DFT results

VNi2Al in No. 123, biaxial ε∥ = +1%, (001) plane; DFT (r2SCAN); density of electronic states g(E) within roughly 0.2 eV on either side of the Fermi level: 0.896 states/eV per atom; average electron speed at the Fermi level: 3.301 10⁵ m/s; elastic strain energy: 0.942 meV atom⁻¹; mean in-plane stress σ∥ (positive = tensile): 1.422 GPa
RbNa5As2 in P3m1; DFT (r2SCAN); calculated minimum direct band gap: 0.292 eV